Computed values

Si (silicon) (Fd-3m), Ag substituting for Si at the interstitial-type Frank partial, Burgers vector 1/3⟨111⟩, line along ⟨110⟩, fault plane (111), core structure: 5/7 ring, with every atom fourfold, one defect per 15.4 Å of line; DFT (r2SCAN); shortest interatomic distance from Ag in the bulk crystal (charge state 0) 2.46 Å; q_Löwdin(Ag), bulk, defect charge 0 0.69 e; Hirshfeld-projected atomic moment of silver in the bulk for defect charge 0 0.48 μB; relaxation volume in the bulk, charge state 0 4.9 Å^3
a-SiO2 with one OH per six Si and one extra Ag atom, charge state 0, ground-state site in each structural model, averaged over models; DFT (r2SCAN) (remark: this method missed its lab check; the glass is a bond-switching model); shortest Ag–X distance (X = any atom) 3.05 Å
Pt (platinum) (Fm-3m), Ag_Pt at the 1/2⟨110⟩ edge dislocation, Burgers vector b = 1/2⟨110⟩, ξ = ⟨112⟩, glide on (111), linear defect density of 1 per 9.6 Å; DFT-PBEsol; Ag nearest-neighbour distance at the dislocation core 2.68 Å; Löwdin atomic charge of Ag at the dislocation core 0.43 e; lowest-energy site to core center distance 1.4 Å; excess Voronoi volume of the lowest-energy site, evaluated in the undecorated dislocation core 8.3 %